ZnSc2S4 (space group Fd-3m) by r2SCAN, at 300 K with vibrations => phonon-corrected volume V at 300 K from the r2SCAN meta-GGA 20.82 Å³ per atom
K2Sn2Se3 (space group P213) by r2SCAN, at 300 K with vibrations => phonon-corrected volume V at 300 K from the r2SCAN meta-GGA 32.68 Å³ per atom
NaTi3N4 (space group R-3m) by r2SCAN, at 300 K with vibrations => phonon-corrected volume V at 300 K from the r2SCAN meta-GGA 10.47 Å³ per atom